First-principles data

LiIO2F2 [Cmcm] / r²SCAN / mean electron mass 1.40 m_e